Calculated properties

2H-MoS2 [P63/mmc], F on S's site next to N on S's site, 2H polytype, at the measured lattice, charge 0, C3v symmetry by DFT-r2SCAN => ⟨d(N–Mo)⟩ over 3 Mo neighbors of the defect N 1.974 Å, ⟨d(F–Mo)⟩ over 3 Mo neighbors of the defect F 2.267 Å, total spin moment m_spin 0 Bohr magnetons